Crystal; Symmetry; Case; Theory; Remark; Result
Ag2MgGeS4; I-4; (101) surface; r2SCAN; -; surface energy σ 0.46 J/m^2
Tb-Fe-Bi compound Tb6FeBi2; P-62m; H_i; r²SCAN+rVV10; 4f moments left out; "binding energy (BE) of one additional H atom 1.10 eV; volume occupied by a single inserted H atom 1.7 Å³; change in total magnetization of the cell upon insertion of one H atom 0.16 Bohr magnetons"
Li2SnSiS4(1 0 1); I-42m; -; r²SCAN+rVV10; -; surface energy σ 0.41 J/m^2
As2Se3; C2/m; -; DD-RSH-CAM with spin-orbit coupling; -; calculated difference between the lowest direct and fundamental band gaps (E_dir − Eg) in DD-RSH-CAM 0.05 eV
Ca7Pd8GeTe8O48; P3; -; r²SCANh; -; average volume per atom 12.8 Å3/atom
Ba-Pt-Al compound BaPt2Al; Pnma; -; r2SCAN; -; ΔEf -0.85 eV atom⁻¹
CaCuIn5; P4/mmm; -; r2SCAN; -; "density ρ 6.81 g cm⁻³; decomposition energy (negative if stable) 34 meV per atom; atomisation energy per atom 2.82 eV atom⁻¹; N(EF) 0.38 per eV per atom"
Cs16IF15; Fm-3m; -; r2SCAN; -; "density ρ 4.99 g cm⁻³; decomposition energy (negative if stable) 117 meV per atom; atomisation energy per atom 3.45 eV atom⁻¹"
V6GeSi; Pm-3; -; derived from PBEsol, and from the RPA on the lowest face (on RPBE's orbitals, with PBEsol's relaxation); -; shear modulus × atomic spacing / surface energy (RPA) 5.55
barium copper silicide Ba4Cu2Si21; Ama2; -; r2SCAN; -; ΔEf -0.24 eV atom⁻¹
Sc-In compound ScIn2; Cmmm; -; r²SCAN+rVV10; -; net spin moment 0.00 μB/atom
zirconium copper nitride Zr4CuN2; Cmcm; (0 0 1) surface plane; r2SCAN; -; surface energy σ 2.23 J/m^2
V64SnSi31C32; P-6m2; -; r2SCAN; -; "density ρ 5.35 g cm⁻³; decomposition energy (negative if stable) 51 meV per atom; atomisation energy per atom 5.97 eV atom⁻¹; N(EF) 0.51 per eV per atom"
plutonium ruthenium boride PuRuB2; Pnma; -; r2SCAN; -; "elastic shear modulus 118 GPa; E-modulus 295 GPa"
Ti-Ta-W-Cu compound TiTa2W2Cu2; I4/mmm; -; r2SCAN; -; bulk elastic modulus 193 GPa
InSbS3; Pnma; -; an optimally tuned hybrid with spin-orbit coupling; -; calculated energy band gap 2.24 eV